DFT results

reactant complex of the gas-phase protolysis Cu(iPr-amd) + (CH3)3CNH2 → Cu((CH3)3CNH) + HiPr-amd, singlet; HiPr-amd: N,N'-diisopropylacetamidine, iPr-amd: N,N'-diisopropylacetamidinate
functional: r2SCAN-D4//ωB97X-D3(BJ)
remark: not checked against measurements
H(298 K) − ΣH(free reactants, 298 K): -162.2 kJ/mol

the reaction CuH* + H* → Cu* + H2* on Al/Cu-terminated θ-CuAl2(101)
functional: optB88-vdW//rev-vdW-DF2
remark: the same calculation in rev-vdW-DF2 missed its lab check; the saddle is only one stage's, and another may be higher; DFT didn't follow the whole path
activation energy relative to the separately adsorbed reactants: 1.07 eV

amorphous 2:1:2 indium-gallium-zinc oxide, O atom (bonded to 1 In, 1 Ga and 2 Zn; 2.51 Å from the defect) at an O vacancy with one H 2.9 Å away (charge -1; as H on metal; the missing O was bonded to 2 Ga and 1 Zn; the metals nearest to the vacant site are In at 2.1 Å, In at 2.1 Å, Zn at 2.2 Å, Zn at 3.3 Å and Ga at 3.4 Å)
functional: HSE06 on r2SCAN geometries
remark: such values missed their lab check; a learned potential made the glass; it may ionize in a larger cell; metals trap two of the electrons, and in HSE06 such forms are almost never as stable as charge +1; includes a lasting rearrangement of the glass
¹⁷O C_Q: 4.27 MHz

amorphous indium-zinc oxide (5:1 In:Zn), O atom (bonded to 4 In at 2.06 to 2.45 Å), melt-quench model no. 3, without defects
functional: DFT-r2SCAN
remark: such values missed their lab check; a learned potential made the glass
¹⁷O C_Q: 2.30 MHz
asymmetry parameter of the nuclear quadrupole interaction: 0.75

the reactant complex of the gas-phase oxidative addition Mo(CH2CHCHCH2)2 + SiH2Cl2 → MoH(CH2CHCHCH2)2(SiHCl2), triplet
functional: PW6B95-D3(BJ)//ωB97X-D3(BJ)
remark: not checked against measurements
H(298 K) − ΣH(free reactants, 298 K): -16.6 kJ/mol

Co/Si-terminated CoSi₂(110) with adsorbed CH₃CH(CH₃)NCHCH₃
functional: rev-vdW-DF2
remark: this method missed its lab check
adsorption energy (negative values indicate binding): -1.69 eV
E_f [CH₄(g)/NH₃(g)/H₂(g) reference]: 2.83 eV

surface reaction Rh(CH₂CHCH₂)₃_ads → Rh(CH₂CHCH₂)₂(CH₂CHCH)_ads + H_ads on Rh(211) with 7.9 × 10¹⁴ cm⁻² of preadsorbed NH, cell cross-section 1.78 nm^2
functional: r2SCAN+rVV10//rev-vdW-DF2
remark: the same calculation in rev-vdW-DF2 missed its lab check on clean surfaces' barriers; the layer rearranges into a higher form than its reference, and a lower one may exist; the barrier may be too low, as DFT didn't follow the whole path; the slab's lower magnetic state isn't used; it binds differently on the clean surface
ΔEa,app (covered − clean), with gas-phase reference states: 3.28 eV

Ta₂C (P3̄m1), Reᵢ defect
functional: DFT-r2SCAN
remark: not checked against measurements
heat of solution of Re from bulk rhenium: 7.49 eV